| compound | space group | system | functional | remark | result |
|---|---|---|---|---|---|
| amorphous HfO2 film surface with an areal OH density of 6.7/nm² | - | reaction O-H* + ZrCl4 → O-ZrCl3* + HCl, 1.19 nm² supercell, gas pressure 10 Pa | transition-state theory on optB88-vdW//r2SCAN+rVV10 | r2SCAN+rVV10 missed its lab check on sticking probabilities; includes a surface proton's move; one patch of a glass that a learned potential made; with estimated vibrations | log10 of net reaction events per site per second at 150 °C, disregarding competing reactions 2.8; log10 of net reaction events per site per second at 250 °C, disregarding competing reactions 4.1; log10 of net reaction events per site per second at 350 °C, disregarding competing reactions 4.1; log10 of net reaction events per site per second at 450 °C, disregarding competing reactions 4.1 |
| first intermediate in the aqueous cleavage of the Si-N bond of Si(CH3)2(NH2)-NHSiH3 (a cluster model of SiCN) by water (helped by H3PO4) | - | 3 further explicit waters, etchant at 1 mol/L, associative path; at this point: adduct | ωB97M-V/SMD//B3LYP-D4 | - | Wiberg bond index of the Si–N bond to the leaving group 0.75; intrinsic atomic orbital (IAO) charge on the Si center 1.56 e; IAO partial charge of the leaving nitrogen atom -1.14 e; Wiberg bond order (WBO) of the new silicon–oxygen bond 0.37 |
| amorphous SiO2 with 4.1 OH per nm² | - | reaction O-[C6H15Si]* + Hf(NMe2)4 → O-Hf(NMe2)3* + [C6H15Si]NMe2 (Hf(NMe2)4 = tetrakis(dimethylamido)hafnium) at a full inhibitor layer of butyl(dimethylamino)dimethylsilane (bound by SiMe2(nBu)(NMe2) + H* → SiC6H15* + C2H7N; 2.1 per nm²), 1.45 nm² cell | rev-vdW-DF2//r2SCAN+rVV10 | not checked against measurements; one patch of a glass that a learned potential made; the slab has a lower form | adsorbed-product state energy with respect to the isolated reactants 0.85 eV |
| heavily doped InAs (F-43m) with 3.12% substitution of In by Ge ([Ge] = 5.6×10²⁰ cm⁻³) | - | ordered doping with neutral centers, lattice parameters constrained to undoped r2SCAN+rVV10 values, excluding spin-orbit coupling | LAK on r2SCAN geometries | the same calculation in HSE06 missed its lab check | calculated shift in bandgap energy from the undoped to the doped crystal (host-like band edges) -0.156 eV |
| gas-phase reaction Ti(C5Me5)(OH)3 → Ti(C5Me5)(OH)2 + OH | - | - | CCSD(T)//PBE0-D3(BJ) | not checked against measurements | ΔH_diss(298 K) of the bond 418.3 kJ/mol |
| adlayer of MeCp on Al/Sc-terminated Al3Sc(111) | - | surface cell area 2.03 nm² | RPBE//rev-vdW-DF2 | not checked against measurements; the surface itself rearranges | average formation energy per adsorbate at a coverage of 2.5 nm⁻², relative to gas-phase CH4 and H2 7.00 eV; average formation energy per adsorbate at a coverage of 3.0 nm⁻², relative to gas-phase CH4 and H2 7.20 eV; average formation energy per adsorbate at a coverage of 3.4 nm⁻², relative to gas-phase CH4 and H2 7.46 eV; average formation energy per adsorbate at a coverage of 3.9 nm⁻², relative to gas-phase CH4 and H2 7.82 eV |
| the gas-phase reaction WO2F → WO2 + F | - | - | a collision-limit estimate on CCSD(T)//PBE0-D3(BJ) with Lindemann falloff | not checked against measurements | common logarithm of an upper bound to k in s⁻¹ at 300 °C, N2 bath gas at 100 Pa -39.2 |
| the gas-phase dissociation SiF3(OiPr)⁻ → SiF3⁻ + OiPr | - | - | ωB97M-V//ωB97X-D3(BJ) | not checked against measurements; the ion is at best metastable; a dipole-bound anion wouldn't show in this basis | D(0 K) 2.23 eV |
| otherwise Cl-terminated Si(001)-(2×1) | - | reaction PH2C(CH3)3(g) → PHC(CH3)3* + H* (dissociative adsorption) at the two atoms of one dimer (bare Si and bare Si), 2.36 nm² surface cell | rev-vdW-DF2//r2SCAN+rVV10 | r2SCAN+rVV10 missed its lab check on barriers | Ea from the adsorbed state 0.90 eV; transition-state energy relative to the separated reactants -1.02 eV; reverse activation barrier Ea(rev) 1.13 eV |
| 4H-carborundum | P6_3mc | Re_Si, at the h site of Si, total magnetic moment 1 μ_B for q = 0 and 0 μ_B for q = -1 | DFT-r2SCAN | such energies were too low in their lab check | vertical transition energy for radiative electron capture, initial charge state 0 0.18 eV; vertical absorption energy for exciting an electron from the defect at charge -1 to the conduction band 0.60 eV; Eem^vert (h⁺ capture, initial q = -1) 2.00 eV; vertical absorption energy for exciting a valence band electron to the defect at charge 0 2.43 eV |
| gas-phase electron-impact dissociative ionization OsOCl + e⁻ → Cl⁺ + OsO + 2e⁻ | - | - | B2GP-PLYP-D3(BJ)//ωB97X-D3(BJ) | not checked against measurements; a ground state's spin is unsure; lacks the spin-orbit correction | thermochemical reaction threshold ΔE(0 K) 17.39 eV |
| indium monophosphide | F-43m | under uniaxial compression along [111], all other stress components relaxed | DFT-r2SCAN | - | transverse strain along [1-10] at 12% compressive strain 3.2 %; transverse strain along [1-10] at 14% compressive strain 3.8 %; transverse strain along [1-10] at 16% compressive strain 4.4 %; transverse strain along [1-10] at 18% compressive strain 5.1 %; transverse strain along [1-10] at 20% compressive strain 5.8 %; transverse strain along [1-10] at 22% compressive strain 6.5 % |
| Si on C's site near the interface of SiO2 on 4H-SiC(1-100) | - | 0.2 Å into the amorphous SiO2 from interface 1, at a site bonded to 1 O + 3 Si | TASK | one site in one model; the same calculation in HSE06 missed its lab check | ε(+1/0) − E_VBM, 4H-SiC 0.27 eV |
| first transition state (TS1) along the pathway by which HF breaks the Ga–P bond of Ga(OH)2(H2O)-PH2 (a cluster representing GaP) in water | - | 4 further explicit waters, etchant at 1 mol/L, a path on which the metal first binds the new group; at this point: H transfer | ωB97M-V/SMD//B3LYP-D4 | - | Wiberg bond index of the Ga–P bond to the leaving group 0.77; intrinsic atomic orbital (IAO) charge on the Ga center 1.19 e; IAO partial charge of the leaving phosphorus atom 0.03 e |
| O-site F dopant in a-InGaZnO4 | - | at an O site originally bonded to Ga at 1.92 Å, Zn at 2.00 Å, Ga at 2.11 Å, In at 2.25 Å | HISS | a learned potential made the glass; not checked against measurements; one site in one model | O-vacancy filling reaction energy vs. ½F2 (q_empty = 0, q_filled = +1, EF at CBM, favorable below zero) -5.19 eV; O-vacancy filling reaction energy vs. ½F2 (q_empty = +2, q_filled = +1, EF at CBM, favorable below zero) -5.46 eV |
| gaseous Ir(cyclo[C(CHCH3)CHCHCHCH])(chd) | - | chd: 1,3-cyclohexadiene | ωB97M-V//ωB97X-D3(BJ) | - | spin multiplicity of the ground state 2 |
| Al in place of one Mo atom 3.1 Å below the Si-terminated tetragonal MoSi2(112) surface | - | - | BEEF-vdW on rescaled rev-vdW-DF2 geometries | the same calculation in rev-vdW-DF2 missed its lab check on pure metals | formation energy of substitutional Al on the Mo site (referenced to the elemental solids) 2.58 eV; segregation energy ΔE_seg referenced to a like site 5.0 Å beneath the surface (negative values favour this site) -0.28 eV |
| interstitial chlorine in amorphous indium gallium zinc oxide (In:Ga:Zn = 2:1:2) | - | EF = E_CBM, μ = ½E(Cl2) | DFT-r2SCAN | a learned potential made the glass; not checked against measurements | standard deviation of the formation energy over sites, charge state -1 0.49 eV |
| wurtzite ZnO with Na on 4.17% of the cation sites and Al on 4.17% of the cation sites | - | stress-free, one quasi-random Zn44Na2Al2O48 cell, single domain | DFT-r2SCAN | the same calculation in r2SCAN+rVV10 missed its lab check | 33 component of the piezoelectric strain tensor d 11.7 pm/V; 31 component of the piezoelectric strain tensor d -5.7 pm/V; 15 component of the piezoelectric strain tensor d -12.6 pm/V; d33,f of a substrate-clamped film along the c axis 5.83 pm/V |
| monoclinic HfO2(010) between Mo(110) electrodes with 5.6 more O per nm² | - | Hf atom (bonded to 6 O at 2.05 to 2.20 Å and 1 Mo at 3.52 Å; 2.7 Å into the monoclinic HfO2(010) from the electrode's outer plane) in a stack | DFT-r2SCAN | one small model of the interface | Hf Bader charge (ground state) 2.57 e; increase in electron population on the core-hole atom from states within about 1 eV of the Fermi energy 0.48 |
| aqueous Si-N bond scission in SiF3-NHSiH3 (a cluster representing silicon nitride) by H3PO4 in the presence of H3O⁺ | - | 3 additional explicit water molecules, 1 M preassociated etchant, associative pathway | ωB97M-V/SMD//B3LYP-D4 | this method missed its lab check | electronic energy of adduct INT3 minus the sum of the electronic energies of the isolated reactants -115.0 kJ/mol; electronic energy of the fourth transition state relative to the separated reactants (Si-N breaks and H transfer) -47.5 kJ/mol; electronic energy of the post-reactive complex measured from the reactants at infinite separation -112.2 kJ/mol |
| Cl substituting for Si at the coincidence interface of C54 TiSi2(001) with Ru(0001) | - | substituting on the most open Si site, one solute atom per 0.79 nm², matched at 1:3 surface cells, rotated by 29.9°, Ru strained by 2% and 1.4%, with a the shortest axis and c the longest | DFT-r2SCAN | not checked against measurements; an idealized interface, with no sites tried inside the Ru | solute binding energy relative to a substitutional site in bulk TiSi2, negative if bound -0.29 eV |
| isolated neutral Se–Mo atom pair | - | zero of energy at infinitely separated atoms, lowest electronic state obtained | scalar-relativistic MP2 | not checked against measurements | interaction energy at a separation of 0.45 Å 3032.3 eV; interaction energy at a separation of 0.5 Å 2199.6 eV; interaction energy at a separation of 0.6 Å 1163.2 eV; interaction energy at a separation of 0.7 Å 669.5 eV; interaction energy at a separation of 0.8 Å 412.2 eV; interaction energy at a separation of 0.9 Å 262.8 eV |
| S at the Σ = 9 (221)[1-10] symmetric tilt grain boundary in bcc Mo | - | on Mo sites, solute coverage 3.36 atoms/nm² | DFT-r2SCAN | - | minimum S–Mo separation 2.35 Å; net atomic charge of the S solute from Bader analysis -1.22 e; segregation-induced normal expansion of the grain boundary, relative to the undecorated boundary -0.18 Å |